At the Boltzmann equation in r2SCAN level, Mg4TiN4 (Cmcm) (temperature: 300) shows a Tr(κL)/3 at room temperature from DFT (r2SCAN) and the Boltzmann transport equation of 13.63 W/m·K, a 300 K lattice thermal conductivity (LTC) in the lowest-κ direction from r2SCAN Boltzmann transport calculations of 11.91 W/m·K, a κL anisotropy (max/min) at room temperature from the r²SCAN phonon BTE of 1.30, a mean relative phonon linewidth at room temperature (BTE, r2SCAN) of 1.59 % and a r2SCAN BTE coherent share of κ_lat at room temperature of 4.50 %. At the Boltzmann equation in r2SCAN+D4 level, Ge2Se3 (R-3m) (remark: without scattering by electrons; metallic, and in good metals electrons carry most of the heat; the lattice part leaves out scattering by electrons, so may be too high) shows a Tr(κL)/3 at room temperature from DFT (r2SCAN) and the Boltzmann transport equation of 2.77 W/m·K, a 300 K lattice thermal conductivity (LTC) in the lowest-κ direction from r2SCAN Boltzmann transport calculations of 0.68 W/m·K and a r2SCAN+rVV10 anisotropy ratio (max/min) of the lattice thermal conductivity at room temperature of 5.6. According to Boltzmann equation in r2SCAN, GaAl2N3 (Cmc21) (temperature: 300, grain: 20) has a Tr(κL)/3 at room temperature from DFT (r2SCAN) and the Boltzmann transport equation of 111.33 W/m·K, a 300 K lattice thermal conductivity (LTC) in the lowest-κ direction from r2SCAN Boltzmann transport calculations of 105.68 W/m·K, a κL anisotropy (max/min) at room temperature from the r²SCAN phonon BTE of 1.11, a mean relative phonon linewidth at room temperature (BTE, r2SCAN) of 0.28 %, a r2SCAN BTE coherent share of κ_lat at room temperature of 0.18 % and a direction-averaged κL (r2SCAN, 300 K, 20 nm grains) of 11.85 W/m·K. At the Boltzmann equation in r2SCAN level, dolomite (calcium magnesium carbonate) (temperature: 300) shows a Tr(κL)/3 at room temperature from DFT (r2SCAN) and the Boltzmann transport equation of 7.14 W/m·K, a 300 K lattice thermal conductivity (LTC) in the lowest-κ direction from r2SCAN Boltzmann transport calculations of 6.26 W/m·K, a κL anisotropy (max/min) at room temperature from the r²SCAN phonon BTE of 1.21, a mean fractional phonon linewidth ⟨Γ/ω⟩ at room temperature from r²SCAN of 1.8 % and a relative coherence contribution to the lattice thermal conductivity at room temperature (r2SCAN) of 5.10 %. In the lab, it shows a thermal conductivity of 5.5 W/(m K) (dolomite, polycrystal, 298 K, average over crystal orientations). According to Boltzmann equation in r2SCAN+rVV10, IrSbSe4 (P-1) (temperature: 300) has a Tr(κL)/3 at room temperature from DFT (r2SCAN) and the Boltzmann transport equation of 2.97 W/m·K, a κ_lat along the lowest-conductivity axis (T = 300 K, r2SCAN+rVV10) of 2.042 W/m·K, a κL anisotropy (max/min) at room temperature from the r²SCAN phonon BTE of 2.11, a mean relative phonon linewidth at room temperature (dispersion-corrected r2SCAN) of 1.4 % and a r2SCAN BTE coherent share of κ_lat at room temperature of 4.11 %. At the Boltzmann equation in r2SCAN level, Na3LaO3 (R-3) (temperature: 300) shows a Tr(κL)/3 at room temperature from DFT (r2SCAN) and the Boltzmann transport equation of 2.91 W/m·K, a 300 K lattice thermal conductivity (LTC) in the lowest-κ direction from r2SCAN Boltzmann transport calculations of 2.23 W/m·K, a κL anisotropy (max/min) at room temperature from the r²SCAN phonon BTE of 1.46, a mean fractional phonon linewidth ⟨Γ/ω⟩ at room temperature from r²SCAN of 4.5 % and a r2SCAN BTE coherent share of κ_lat at room temperature of 15.39 %. According to Boltzmann equation in r2SCAN, Mg3HgS4 (Pmn21) (temperature: 300) has a Tr(κL)/3 at room temperature from DFT (r2SCAN) and the Boltzmann transport equation of 3.92 W/m·K, a 300 K lattice thermal conductivity (LTC) in the lowest-κ direction from r2SCAN Boltzmann transport calculations of 3.37 W/m·K, a κL anisotropy (max/min) at room temperature from the r²SCAN phonon BTE of 1.25, a mean fractional phonon linewidth ⟨Γ/ω⟩ at room temperature from r²SCAN of 1.9 % and a relative coherence contribution to the lattice thermal conductivity at room temperature (r2SCAN) of 5.23 %. At the Boltzmann equation in r2SCAN level, HgZn3Te4 (I-42m) (temperature: 300) shows a Tr(κL)/3 at room temperature from DFT (r2SCAN) and the Boltzmann transport equation of 2.79 W/m·K, a r2SCAN phonon thermal conductivity κph in the direction of poorest heat conduction at room temperature of 2.64 W/m·K, a κL anisotropy (max/min) at room temperature from the r²SCAN phonon BTE of 1.09, a mean relative phonon linewidth at room temperature (BTE, r2SCAN) of 1.68 % and a r2SCAN BTE coherent share of κ_lat at room temperature of 3.05 %. According to Boltzmann equation in r2SCAN, CdIn2GeN4 (Pmn21) (temperature: 300) has a Tr(κL)/3 at room temperature from DFT (r2SCAN) and the Boltzmann transport equation of 30.30 W/m·K, a 300 K lattice thermal conductivity (LTC) in the lowest-κ direction from r2SCAN Boltzmann transport calculations of 27.93 W/m·K, a κL anisotropy (max/min) at room temperature from the r²SCAN phonon BTE of 1.14, a mean relative phonon linewidth at room temperature (BTE, r2SCAN) of 0.54 % and a r2SCAN BTE coherent share of κ_lat at room temperature of 0.42 %. At the Boltzmann equation in r2SCAN+rVV10 level, Ga4GeSb2Te (I-4) (temperature: 300) shows a Tr(κL)/3 at room temperature from DFT (r2SCAN) and the Boltzmann transport equation of 13.40 W/m·K, a 300 K lattice thermal conductivity (LTC) in the lowest-κ direction from r2SCAN Boltzmann transport calculations of 12.05 W/m·K, a κL anisotropy (max/min) at room temperature from the r²SCAN phonon BTE of 1.17, a mean relative phonon linewidth at room temperature (BTE, r2SCAN) of 0.75 % and a r2SCAN BTE coherent share of κ_lat at room temperature of 0.64 %. According to Boltzmann equation in r2SCAN, SrCu2GeSe4 (Ama2) has a Tr(κL)/3 at room temperature from DFT (r2SCAN) and the Boltzmann transport equation of 1.31 W/m·K, a 300 K lattice thermal conductivity (LTC) in the lowest-κ direction from r2SCAN Boltzmann transport calculations of 1.00 W/m·K, a κL anisotropy (max/min) at room temperature from the r²SCAN phonon BTE of 1.48, a mean relative phonon linewidth at room temperature (BTE, r2SCAN) of 4.41 % and a r2SCAN BTE coherent share of κ_lat at room temperature of 15.03 %. At the Boltzmann equation in r2SCAN level, MgCdGe2As4 (I-4) (temperature: 300) shows a Tr(κL)/3 at room temperature from DFT (r2SCAN) and the Boltzmann transport equation of 8.78 W/m·K, a 300 K lattice thermal conductivity (LTC) in the lowest-κ direction from r2SCAN Boltzmann transport calculations of 8.40 W/m·K, a κL anisotropy (max/min) at room temperature from the r²SCAN phonon BTE of 1.07, a mean relative phonon linewidth at room temperature (BTE, r2SCAN) of 0.81 % and a r2SCAN BTE coherent share of κ_lat at room temperature of 0.79 %. According to Boltzmann equation in r2SCAN, Ag2CdGeTe4 (Pc) (temperature: 300) has a Tr(κL)/3 at room temperature from DFT (r2SCAN) and the Boltzmann transport equation of 0.86 W/m·K, a 300 K lattice thermal conductivity (LTC) in the lowest-κ direction from r2SCAN Boltzmann transport calculations of 0.82 W/m·K, a κL anisotropy (max/min) at room temperature from the r²SCAN phonon BTE of 1.10, a mean relative phonon linewidth at room temperature (BTE, r2SCAN) of 5.30 % and a r2SCAN BTE coherent share of κ_lat at room temperature of 11.62 %. According to Boltzmann equation in r2SCAN+rVV10, ZnBeTe2 (I-42d) (temperature: 300) has a Tr(κL)/3 at room temperature from DFT (r2SCAN) and the Boltzmann transport equation of 16.71 W/m·K, a κ_lat along the lowest-conductivity axis (T = 300 K, r2SCAN+rVV10) of 15.88 W/m·K, a r2SCAN+rVV10 anisotropy ratio (max/min) of the lattice thermal conductivity at room temperature of 1.08, a mean relative phonon linewidth at room temperature (dispersion-corrected r2SCAN) of 0.5 % and a r2SCAN BTE coherent share of κ_lat at room temperature of 0.86 %. According to Boltzmann equation in r2SCAN, MgBe2Se3 (Cmc21) (temperature: 300) has a Tr(κL)/3 at room temperature from DFT (r2SCAN) and the Boltzmann transport equation of 19.89 W/m·K, a 300 K lattice thermal conductivity (LTC) in the lowest-κ direction from r2SCAN Boltzmann transport calculations of 18.39 W/m·K, a κL anisotropy (max/min) at room temperature from the r²SCAN phonon BTE of 1.14, a mean fractional phonon linewidth ⟨Γ/ω⟩ at room temperature from r²SCAN of 0.6 % and a relative coherence contribution to the lattice thermal conductivity at room temperature (r2SCAN) of 0.64 %. According to Boltzmann equation in r2SCAN+D4, Ge2Te3 (P1) (temperature: 300) has a Tr(κL)/3 at room temperature from DFT (r2SCAN) and the Boltzmann transport equation of 0.44 W/m·K, a 300 K lattice thermal conductivity (LTC) in the lowest-κ direction from r2SCAN Boltzmann transport calculations of 0.24 W/m·K, a r2SCAN+rVV10 anisotropy ratio (max/min) of the lattice thermal conductivity at room temperature of 2.42, a mean relative phonon linewidth at room temperature (dispersion-corrected r2SCAN) of 2.1 % and a r2SCAN BTE coherent share of κ_lat at room temperature of 17.00 %. According to Boltzmann equation in r2SCAN, La2AlTe (C2/m) (temperature: 300) (remark: without scattering by electrons or spins; metallic, and in good metals electrons carry most of the heat; the lattice part leaves out scattering by electrons, so may be too high) has a Tr(κL)/3 at room temperature from DFT (r2SCAN) and the Boltzmann transport equation of 1.29 W/m·K, a 300 K lattice thermal conductivity (LTC) in the lowest-κ direction from r2SCAN Boltzmann transport calculations of 1.25 W/m·K and a κL anisotropy (max/min) at room temperature from the r²SCAN phonon BTE of 1.10. At the Boltzmann equation in r2SCAN level, Mg2ZnTe3 (Cc) shows a Tr(κL)/3 at room temperature from DFT (r2SCAN) and the Boltzmann transport equation of 10.68 W/m·K, a 300 K lattice thermal conductivity (LTC) in the lowest-κ direction from r2SCAN Boltzmann transport calculations of 10.15 W/m·K, a κL anisotropy (max/min) at room temperature from the r²SCAN phonon BTE of 1.12 and a mean relative phonon linewidth at room temperature (BTE, r2SCAN) of 0.92 %. According to Boltzmann equation in r2SCAN, HgGa2Se3 (Pmma) (temperature: 300, grain: 20) has a Tr(κL)/3 at room temperature from DFT (r2SCAN) and the Boltzmann transport equation of 0.85 W/m·K, a 300 K lattice thermal conductivity (LTC) in the lowest-κ direction from r2SCAN Boltzmann transport calculations of 0.49 W/m·K, a κL anisotropy (max/min) at room temperature from the r²SCAN phonon BTE of 2.67, a mean relative phonon linewidth at room temperature (BTE, r2SCAN) of 5.30 %, a r2SCAN BTE coherent share of κ_lat at room temperature of 15.00 % and a direction-averaged κL (r2SCAN, 300 K, 20 nm grains) of 0.66 W/m·K.